{"formula": "ThB4O8", "sg": "C2/c", "xc": "r2SCAN meta-GGA", "orientationally averaged coefficient of linear thermal expansion α_L at 300 K from fully quasiharmonic r²SCAN calculations [ppm/K]": 4.3, "fraction of the positive contribution to thermal expansion canceled by modes with negative Grüneisen parameters at 300 K (r2SCAN) [%]": 0.00}
{"formula": "LaIrO₃", "sg": "#62", "xc": "r2SCAN meta-GGA", "orientationally averaged coefficient of linear thermal expansion α_L at 300 K from fully quasiharmonic r²SCAN calculations [ppm/K]": 6.5, "fraction of the positive contribution to thermal expansion canceled by modes with negative Grüneisen parameters at 300 K (r2SCAN) [%]": 0.00}
{"formula": "Ba₄Nd₂Cu₅TaO₁₄", "sg": "#127", "xc": "r2SCAN meta-GGA", "orientationally averaged coefficient of linear thermal expansion α_L at 300 K from fully quasiharmonic r²SCAN calculations [ppm/K]": 13.7, "fraction of the positive contribution to thermal expansion canceled by modes with negative Grüneisen parameters at 300 K (r2SCAN) [%]": 0.00}
{"formula": "Ta₂Co₂GaSb", "sg": "#122", "xc": "r²SCAN+rVV10", "orientationally averaged coefficient of linear thermal expansion α_L at 300 K from fully quasiharmonic r²SCAN calculations [ppm/K]": 6.5, "fraction of the positive contribution to thermal expansion canceled by modes with negative Grüneisen parameters at 300 K (r2SCAN) [%]": 0.00}
{"formula": "α-quartz GeO2", "sg": "P3221", "xc": "r2SCAN meta-GGA", "orientationally averaged coefficient of linear thermal expansion α_L at 300 K from fully quasiharmonic r²SCAN calculations [ppm/K]": 8.2, "fraction of the positive contribution to thermal expansion canceled by modes with negative Grüneisen parameters at 300 K (r2SCAN) [%]": 5, "lowest principal thermal expansivity at 300 K from r²SCAN [ppm/K]": 2.2, "largest principal value of the r²SCAN thermal expansion tensor at 300 K [ppm/K]": 11.0, "measured": "GeO2 (amorphous): linear thermal expansion coefficient 7.6 10⁻⁶/K (298 to 573 K)"}
{"formula": "LaLuTiO₅", "sg": "#62", "xc": "r2SCAN meta-GGA", "orientationally averaged coefficient of linear thermal expansion α_L at 300 K from fully quasiharmonic r²SCAN calculations [ppm/K]": 8.7, "fraction of the positive contribution to thermal expansion canceled by modes with negative Grüneisen parameters at 300 K (r2SCAN) [%]": 1}
{"formula": "LiCuAl", "sg": "#156", "xc": "r2SCAN meta-GGA", "orientationally averaged coefficient of linear thermal expansion α_L at 300 K from fully quasiharmonic r²SCAN calculations [ppm/K]": 20.9, "fraction of the positive contribution to thermal expansion canceled by modes with negative Grüneisen parameters at 300 K (r2SCAN) [%]": 0.00}
{"formula": "orthorhombic SrHfO₃", "sg": "#62", "xc": "r2SCAN meta-GGA", "orientationally averaged coefficient of linear thermal expansion α_L at 300 K from fully quasiharmonic r²SCAN calculations [ppm/K]": 8.1, "fraction of the positive contribution to thermal expansion canceled by modes with negative Grüneisen parameters at 300 K (r2SCAN) [%]": 0.00, "measured": "linear thermal expansion coefficient 11.3 10⁻⁶/K (mean coefficient, undoped, dilatometry and HT-XRD)"}